rhombohedral Hf$_2$TaMn$_3$ (R$\bar{3}$m) / optPBE-vdW / volume 15.7 Å³/atom